DFT results

When CsPbSb [P63mc] is calculated with DFT (PBEsol), the elastic Debye temperature θ<sub>D</sub> is 126.4 K.
When Sn<sub>6</sub>C<sub>5</sub>Si<sub>5</sub> [P3m1, No. 156] is calculated with DFT (r2SCAN), the mean atomic volume is 18.3 A^3/atom.
We ran DFT (PBEsol) on Mo<sub>4</sub>GaTe<sub>4</sub>Se<sub>4</sub> [F-43m, No. 216] (+1.5% biaxial (001) strain at constant perpendicular cell length) (remark: doubtful: the smearing may have much effect on the result) and found that its net spin moment is 0.06 Bohr magnetons per atom.
We ran HSE06+D3 on CaAt2 [P-3m1] (+3% biaxial strain in the (0001) plane, other dimensions held) and found that its computed lowest direct band-gap energy E<sub>dir</sub> is 3.761 eV, its hole eff. mass (directional harmonic avg.) is 0.692 m_e, its E<sub>strain</sub> is 7.594 meV per atom and its ⟨σ<sub>∥</sub>⟩ (tension positive) is 0.884 GPa.
When Cs2SrCdSb2 [P-4m2] is calculated with AK13, the hole eff. mass (directional harmonic avg.) is 0.929 m_e.
When Li<sub>2</sub>GeCl<sub>4</sub> [I4/mmm, No. 139] is calculated with DFT (LDA), the hole eff. mass (directional harmonic avg.) is 0.181 m_e.
We ran DFT (LDA) on Fe<sub>2</sub>MnPdNi<sub>4</sub> [P4/mmm, No. 123] (remark: without LO-TO splitting) and found that its highest optical phonon frequency at Γ is 288 cm-1.
We ran DFT (r2SCAN) on ordered Hf<sub>0.5</sub>Zr<sub>0.5</sub>C [P4/mmm, No. 123] and found that its DOS within ~0.2 eV of E<sub>F</sub> is 0.118 states/eV per atom.
We ran HSE06+D3 on ordered GaTe<sub>0.5</sub>Se<sub>0.5</sub> [P-3m1, No. 164] (under 2 GPa pressure) and found that its ΔV/V<sub>0</sub> is -7.140 %.
When Fe<sub>3</sub>Co<sub>6</sub>Ni<sub>2</sub>Pd<sub>4</sub> [P1, No. 1] is calculated with PET-OMat-S (machine-learned potential) (remark: without LO-TO splitting), the highest optical phonon frequency at Γ is 250 cm-1.
We ran r2SCAN+rVV10 on ordered Sn<sub>0.5</sub>Ge<sub>0.5</sub>S<sub>0.5</sub>Te<sub>0.5</sub> [Pm, No. 6] (ε_[010] = -3%, uniaxial) and found that its hole eff. mass (directional harmonic avg.) is 0.300 m_e, its E<sub>strain</sub> is 4.405 meV per atom and its uniaxial stress (+ tensile, − compressive) is -1.746 GPa.
We ran DFT (r2SCAN) on CoPdSi2 [P21] and found that its average distance from the Pd site to its 13 nearest neighbors is 2.657 angstrom.
We ran SCAN on PbSiGe<sub>2</sub> [Pmm2, No. 25] (fixed SnSiGe<sub>2</sub> cell) and found that its DOS within ~0.2 eV of E<sub>F</sub> is 0.054 states/eV per atom.
We ran rev-vdW-DF2 on Al<sub>3</sub>Ga<sub>4</sub>N<sub>4</sub>P<sub>3</sub> [Imm2, No. 44] and found that its mean atomic volume is 14.8 A^3/atom.
We ran DFT (r2SCAN) on K2CaPbI6 [Fm-3m] and found that its effective mass of electrons is 0.36 m_e.
We ran DFT (PBEsol) on MgHg5SeTe5 [P3m1] (-2.25% uniaxial strain along [1-100], other dimensions held) and found that its n(193 nm) is 1.338 and its 193 nm extinction coefficient is 2.137.
We ran PET-OMat-S (machine-learned potential) on Fe<sub>3</sub>Ni<sub>5</sub> [R-3m, No. 166] (remark: without LO-TO splitting) and found that its highest optical phonon frequency at Γ is 296 cm-1.
We ran HSE06+D3(BJ) on PtV<sub>2</sub>Se<sub>6</sub> [C2/m, No. 12] (FM ordering) and found that its computed E<sub>g</sub> is 0.00 eV.
When rocksalt ScP is calculated with MS-B86bl, the DOS within ~0.2 eV of E<sub>F</sub> is 0.106 states/eV per atom.
We ran DFT (r2SCAN) on UPAs [P4/nmm, No. 129] and found that its DOS within ~0.2 eV of E<sub>F</sub> is 0.935 states/eV per atom, its degree of spin polarisation around E<sub>F</sub> is 72.90 % and its largest on-site spin moment is 1.679 μB.
When Sn<sub>3</sub>Si<sub>4</sub>Ge<sub>7</sub> [R3m, No. 160] (R3m site ordering, fraction of unlike pairs = 14%) is calculated with LAK, the mean atomic volume is 25.6 A^3/atom.
When ordered Hf<sub>0.5</sub>Zr<sub>0.5</sub>S<sub>1.75</sub>Se<sub>0.25</sub> [P3m1, No. 156] (ε_[0001] = +1%, uniaxial) is calculated with HSE12, the computed E<sub>g</sub> is 1.41 eV.
When KBaAs [P-62m, No. 189] is calculated with SevenNet-0 (machine-learned potential), the bulk elastic modulus is 23 GPa.
We ran DFT (LDA) on C2MgN2Se2 [P21/c] and found that its effective mass of electrons is 1.11 m_e.
We ran r2SCAN+D3(BJ) on ZrTeS<sub>2</sub> [Pm, No. 6] and found that its mean atomic volume is 24.0 A^3/atom.
We ran SOGGA on Cr<sub>3</sub>As [Pm-3n, No. 223] (remark: without LO-TO splitting) and found that its highest optical phonon frequency at Γ is 330 cm-1.
When CoPtAs [F-43m] is calculated with DFT (PBEsol), the net spin moment is 0.07 Bohr magnetons per atom.
When MoRu<sub>2</sub>Al<sub>6</sub> [Fmmm, No. 69] is calculated with PBEsol+DMFT, the computed E<sub>g</sub> is 0.00 eV.
When C<sub>4</sub>Te<sub>6</sub> [P2<sub>1</sub>/c, No. 14] is calculated with r2SCAN+D3(BJ) (remark: without LO-TO splitting), the highest optical phonon frequency at Γ is 1404 cm-1.
We ran B3PW91 on KNbS3 [Amm2] (remark: doubtful: the step to a band edge, which was taken from another method's bands, may not hold here) and found that its computed lowest direct band-gap energy E<sub>dir</sub> is 2.078 eV.
When ordered Hg<sub>0.5</sub>Zn<sub>0.5</sub>S<sub>0.5</sub>Se<sub>0.5</sub> [R3m, No. 160] ((0001) biaxial strain, ε = -1.5%) is calculated with Stillinger-Weber (force field), the E<sub>strain</sub> is 3.553 meV per atom and the ⟨σ<sub>∥</sub>⟩ (tension positive) is -1.570 GPa.
We ran MS1 on TiNi<sub>4</sub>S<sub>4</sub> [I-42m, No. 121] and found that its DOS within ~0.2 eV of E<sub>F</sub> is 0.824 states/eV per atom.